Simulation summary

formula	space group	case	method	energy of substitution [eV]
Ca2Pd4SnSi3	P-4m2	Ge incorporated on the Si sublattice (GeSi) (5-fold site), 1 in 12	PET-OMAD-S (machine-learned potential)	0.24